the gas-phase ion-pair formation e⁻ + TiCl2(OH) → TiCl(OH)⁺ + Cl⁻ + e⁻
functional: ωB97M-V//ωB97X-D3(BJ)
remark: not checked against measurements
0 K thermochemical threshold energy: 8.48 eV

electron-impact dissociative attachment of MoOBr₃ gas forming MoOBr₂ and Br⁻
functional: r2SCAN-D4//ωB97X-D3(BJ)
remark: not checked against measurements
0 K thermochemical threshold energy: -0.31 eV

the gas-phase dissociative ionization e⁻ + ScHCl2 → ScHCl + Cl⁺ + 2 e⁻
functional: ωB97M-V//ωB97X-D3(BJ)
remark: not checked against measurements
0 K thermochemical threshold energy: 18.15 eV

gas-phase EI fragmentation BHBr₂ + e⁻ → [BHBr]⁺ + Br + 2e⁻
functional: PBE0-D3(BJ)//ωB97X-D3(BJ)
remark: not checked against measurements
0 K thermochemical threshold energy: 11.97 eV

the gas-phase ion-pair formation e⁻ + SnMe(OMe)2 → Sn(OMe)2⁺ (rearranged) + CH3⁻ + e⁻
functional: PBE0-D3(BJ)//ωB97X-D3(BJ)
remark: not checked against measurements
0 K thermochemical threshold energy: 9.14 eV

gas-phase dissociative ionization e⁻ + SnMe3(dmae) → SnMe3 + dmae⁺ (rearranged) + 2 e⁻, dmae: 2-dimethylaminoethoxo
functional: r2SCAN-D4//ωB97X-D3(BJ)
remark: not checked against measurements
0 K thermochemical threshold energy: 8.40 eV

electron-impact fragmentation of ZrClBr gas into the cation ZrBr⁺ and the atomic anion Cl⁻
functional: ωB97M-V//ωB97X-D3(BJ)
remark: not checked against measurements
0 K thermochemical threshold energy: 8.26 eV

the gas-phase dissociative ionization e⁻ + Me2NNH2 → CH3N(CH2)NH2⁺ + H + 2 e⁻, parent molecule: 1,1-dimethylhydrazine
functional: B2GP-PLYP-D3(BJ)//ωB97X-D3(BJ)
remark: this method's mean absolute error is over its lab check's limit
0 K thermochemical threshold energy: 9.40 eV

the gas-phase dissociative electron attachment e⁻ + IrCp(chd) → IrCp⁻ + chd, chd: 1,3-cyclohexadiene
functional: ωB97M-V//ωB97X-D3(BJ)
remark: not checked against measurements
0 K thermochemical threshold energy: 3.67 eV

the gas-phase dissociative ionization e⁻ + PtHMe3 → PtHMe2 + CH3⁺ + 2 e⁻
functional: CCSD(T)//ωB97X-D3(BJ)
remark: not checked against measurements
0 K thermochemical threshold energy: 11.69 eV

gas-phase dissociative electron attachment e⁻ + tBuCOOH → (CH3)2CC(O)OH⁻ + CH3, parent molecule: pivalic acid
functional: PBE0-D3(BJ)//ωB97X-D3(BJ)
remark: not checked against measurements
0 K thermochemical threshold energy: 1.90 eV

the gas-phase dissociative electron attachment e⁻ + SiF2(OtBu) → SiF(OtBu) + F⁻
functional: r2SCAN-D4//ωB97X-D3(BJ)
remark: not checked against measurements
0 K thermochemical threshold energy: 1.51 eV

the gas-phase ion-pair formation e⁻ + SiCpCl → SiCl⁺ + Cp⁻ + e⁻
functional: r2SCAN-D4//ωB97X-D3(BJ)
remark: not checked against measurements
0 K thermochemical threshold energy: 8.86 eV

the gas-phase dissociative electron attachment e⁻ + Co(SiH3)(CO)4 → Co(CO)4⁻ + SiH3
functional: r2SCAN-D4//ωB97X-D3(BJ)
remark: not checked against measurements; the double hybrid and the other functionals disagree
0 K thermochemical threshold energy: -0.55 eV

the gas-phase ion-pair formation e⁻ + HfCl(OH) → HfCl⁺ + OH⁻ + e⁻
functional: B2GP-PLYP-D3(BJ)//ωB97X-D3(BJ)
remark: not checked against measurements; the spin-orbit correction may lower a closed shell slightly too much
0 K thermochemical threshold energy: 11.07 eV

gas-phase EI fragmentation IrH(CO)₃ + e⁻ → [Ir(CO)₃]⁺ + H + 2e⁻
functional: ωB97M-V//ωB97X-D3(BJ)
remark: not checked against measurements
0 K thermochemical threshold energy: 10.95 eV